Q: What does r2SCAN+rVV10//rev-vdW-DF2 give for Cl–Si bond scission of SiCl* to Cl* + Si* over Mo(321) (remark: the same calculation in rev-vdW-DF2 missed its lab check; the saddle is mainly another motion than the bond's breaking; the top lies below the separated reactants or products)?
A: The activation energy from the adsorbed reactant is -0.01 eV.

Task: estimate the optB88-vdW//rev-vdW-DF2 result for HCOOH* → CHOH* + O* on Ru(0001) precovered with 5.9 CO/nm² (surface cell area 1.02 nm²) (remark: the same calculation in rev-vdW-DF2 missed its lab check on clean surfaces' barriers).
Answer: activation energy from the adsorbed reactant 0.91 eV and E$_{TS}$(covered) − E$_{TS}$(clean), both relative to the gas phase 0.21 eV